DFT results

Within r2SCAN, InAl<sub>2</sub>BAs<sub>4</sub> in Cm (remark: doubtful: the gap is so narrow that the bands may be inverted) is found to have an electron band mass of 0.19 m_e.
Within WC, K<sub>2</sub>LiSb in Cmcm is found to have an electron band mass of 0.15 m_e.